DFT results

At the PBEsol on HSE06 geometries level, Ag at the Al position in α-Al2O3 (charge -1, spin 1/2, about C1 symmetry, nucleus: O with 3 Al at 1.81 to 1.95 Å and 1 Ag at 2.02 Å, 2.02 Å from the atom with the most spin) (remark: the sign means little, as η is near 1) shows a quadrupole coupling eQVzz/h of ¹⁷O of 2.58 MHz.